Computed values

KTlSe$_{2}$ (No. 140) / LDA (remark: doubtful: it includes the strain energy of another functional's geometry) / formation energy from the elements: -0.63 eV atom⁻¹
AlB2-type magnesium diboride (No. 191), silver-on-magnesium substitution, 1 in 24 / r2SCAN (remark: doubtful) / energy of substitution: 2.18 eV
HfZrAg (No. 123) / PBEsol / density of states within about 0.2 eV of the Fermi energy: 0.517 states/eV per atom / shear modulus (VRH average): 49.49 GPa / E$_{VRH}$: 130.4 GPa / stiffness matrix element C11: 184.3 GPa / stiffness matrix element C12: 64.11 GPa / stiffness matrix element C13: 105.0 GPa
ZrTaSnSe$_{6}$ (No. 8), two-dimensional crystal, 2 layers / r2SCAN+D3(BJ) / cleavage energy: 0.38 J/m²
chalcopyrite CGSe, molybdenum-on-gallium substitution, 12.5% Mo / r2SCAN / cell parameter a: 5.605 Å / cell length c: 11.16 Å / average distance from the impurity site to the 4 nearest atoms: 2.447 Å / volume change per atom: 0.359 %
Sc2Cu2Bi (P4/mbm), (101) surface, 8.4 Å film / HSE06 / density of states within about 0.2 eV of the Fermi energy: 0.449 states/eV per atom
ZnMn$_{2}$Te$_{4}$ (No. 141), aluminum-on-zinc substitution, 1 in 4 / PBEsol / density of states within about 0.4 eV of the Fermi energy: 0.645 states/eV per atom / spin polarisation near the Fermi level: 0.58 % / total magnetic moment per cell: 30.71 μ_B / maximum local spin moment: 3.746 μ_B
tetragonal strontium hafnium oxide, bismuth-on-hafnium substitution, 1 in 8 / SevenNet-l3i5 (machine-learned potential) / energy of substitution: 8.65 eV
Zr$_{2}$In (No. 63) / PBEsol / bulk modulus B: 108 GPa
Zr$_{6}$Ru$_{2}$Li$_{3}$Zn (No. 107) / PBEsol / density of states within about 0.4 eV of the Fermi energy: 0.897 states/eV per atom / shear modulus (VRH average): 37.67 GPa / E$_{VRH}$: 99.80 GPa / frequency of the highest optical mode at Γ in the computed cell: 420.3 cm^-1 / energy relative to the composition-weighted average of Zr$_{3}$RuZn$_{2}$ and Zr$_{3}$RuLi$_{2}$ in their P4/mmm forms: -17.00 meV per atom / ν$_{H}$: 0.325
(110) Ta$_{4}$WRu surface (No. 123), 9.0 Å film / r2SCAN+SOC (remark: doubtful: it includes the strain energy of another functional's geometry) / γ$_{surf}$: 2.95 J/m²
Rb$_{2}$KTlBr$_{4}$ (No. 10), neutral vacancy on the bromine sublattice (next to 2 K, 3 Rb and 1 Tl), 32-atom cell, from the pure elements / LDA (remark: doubtful: it includes the strain energy of another functional's geometry) / formation energy: 4.63 eV